Computed values

At the r2SCAN level, Zn$_4$Ag$_2$Cu$_3$ (space group #12) shows a spectral position of the reflectivity minimum of 410 nm and a R at the reflectance dip of 54 %.
According to r2SCAN, ZnAgSr$_2$ (space group #225) has a spectral position of the reflectivity minimum of 560 nm and a R at the reflectance dip of 34 %.
At the r²SCAN+rVV10 level, AgPrSb$_2$ (space group #129) shows a spectral position of the reflectivity minimum of 490 nm and a R at the reflectance dip of 44 %.
According to r2SCAN, PdMo$_3$N (space group #221) has a spectral position of the reflectivity minimum of 620 nm and a R at the reflectance dip of 56 %.
According to r2SCAN, CuBaS$_2$ (space group #129) has a spectral position of the reflectivity minimum of 550 nm and a R at the reflectance dip of 10 %.
According to r2SCAN, Mg6IrAg5 (space group Immm) has a spectral position of the reflectivity minimum of 570 nm and a R at the reflectance dip of 66 %.
At the r2SCAN level, Rh$_3$Np (space group #221) shows a spectral position of the reflectivity minimum of 450 nm and a R at the reflectance dip of 42 %.
According to r2SCAN, Co$_3$FeY$_2$Si$_4$ (space group #115) has a spectral position of the reflectivity minimum of 480 nm and a R at the reflectance dip of 38 %.
According to r2SCAN, TlAg$_6$O$_{11}$N (space group #42) has a spectral position of the reflectivity minimum of 460 nm and a R at the reflectance dip of 27 %.
At the r2SCAN level, In$_2$ZnMgSr (space group #119) shows a spectral position of the reflectivity minimum of 420 nm and a R at the reflectance dip of 51 %.
According to r2SCAN, AuPt$_2$LaSi (space group #129) has a spectral position of the reflectivity minimum of 510 nm and a R at the reflectance dip of 37 %.
According to r2SCAN, Hf2PtAs (space group P21/m) has a spectral position of the reflectivity minimum of 580 nm and a R at the reflectance dip of 41 %.
According to r²SCAN+rVV10, La$_6$CSe$_5$ (space group #12) has a spectral position of the reflectivity minimum of 720 nm and a R at the reflectance dip of 12 %.
According to r2SCAN, BaLa4Ag5 (space group P4/mmm) has a spectral position of the reflectivity minimum of 620 nm and a R at the reflectance dip of 46 %.
At the r2SCAN level, Zr2Cu2Zn15 (space group R-3m) shows a spectral position of the reflectivity minimum of 460 nm and a R at the reflectance dip of 48 %.
According to r2SCAN, CrRhPt (space group I4mm) has a spectral position of the reflectivity minimum of 420 nm and a R at the reflectance dip of 63 %.
According to r2SCAN, Ni2HfGa (space group Fm-3m) has a spectral position of the reflectivity minimum of 460 nm and a R at the reflectance dip of 36 %.
According to r2SCAN, Pd$_2$IrNb$_2$ (space group #71) has a spectral position of the reflectivity minimum of 490 nm and a R at the reflectance dip of 54 %.
According to r2SCAN, CuTi$_2$As$_3$ (space group #115) has a spectral position of the reflectivity minimum of 550 nm and a R at the reflectance dip of 46 %.
At the r2SCAN level, HfTi2AlN (space group P4/mmm) shows a spectral position of the reflectivity minimum of 690 nm and a R at the reflectance dip of 44 %.
At the r2SCAN level, PtSc$_2$As (space group #38) shows a spectral position of the reflectivity minimum of 720 nm and a R at the reflectance dip of 40 %.
According to r2SCAN, LaAl4 (space group I4/mmm) has a spectral position of the reflectivity minimum of 520 nm and a R at the reflectance dip of 57 %.
At the r2SCAN level, ordered ScRh$_2$In$_{0.5}$Ga$_{0.5}$ (space group #123) shows a spectral position of the reflectivity minimum of 520 nm and a R at the reflectance dip of 36 %.
According to r²SCAN+rVV10, CaBi (space group P63/mmc) has a spectral position of the reflectivity minimum of 560 nm and a R at the reflectance dip of 34 %.